Within r²SCAN+U, quadruple perovskite Cu3CdFe4O12 is found to have a calculated band gap of 0.00 eV. Within r2SCAN meta-GGA, Zn3GaCr8S16 (space group R3m) is found to have a Bader partial charge averaged over Zn sites of 0.97 e, a Bader partial charge averaged over Ga sites of 1.27 e, a Bader partial charge averaged over Cr sites of 1.41 e and a Bader partial charge averaged over S sites of -0.97 e. Rb3Li2GaMo4O16 (space group I-42d, #122) was studied in r2SCAN meta-GGA, where its electron effective mass m* equals 2.90 m_0. Within r2SCAN meta-GGA, Sc2AuZn (space group P4/mmm, #123) is found to have a volume of 18.9 A^3/atom. TiV5Pd2 (space group P-4m2, #115) was studied in r2SCAN meta-GGA, where its ratio of absorption cross-section to particle volume for a small sphere suspended in water at wavelengths of 400 to 700 nm equals 13 μm²/μm³ and its ratio of absorption cross-section to particle volume for a small sphere suspended in water at wavelengths of 700 to 1350 nm equals 2.7 μm²/μm³. Within r2SCAN meta-GGA, MnNi2Au (space group I4/mmm, #139) is found to have a magnetic moment at the Mn site of 3.81 Bohr magnetons, a magnetic moment at the Ni site of 0.52 Bohr magnetons and a magnetic moment at the Au site of 0.06 Bohr magnetons. Tl3CeBi2Se6 (space group C2/m) was studied in r²SCAN+rVV10, where its electron effective mass m* equals 0.25 m_0. Within r²SCAN+U, Na4LiV3O8 (space group C2/m) is found to have a conduction-band density-of-states effective mass of 14 m_0, a Nc at 300 K of 1.3e+21 cm⁻³, a separation between the lowest conduction band and the next one of the same spin of 0.12 eV, a valence-band hole effective mass of 3.3 m_0, a valence-band density-of-states effective mass of 5.1 m_0 and a Nv at 300 K of 2.9e+20 cm⁻³.